Computed values

- tetragonal As2 Mg2 P4 Zn1 (space group P-42m): PET-MAD-S 1.6 (machine-learned potential) (remark: doubtful: the cell and its end members may not have kept one structure) energy of mixing from Mg3As2P4 and Zn3As2P4 in the P-43m structure 3.180 meV/atom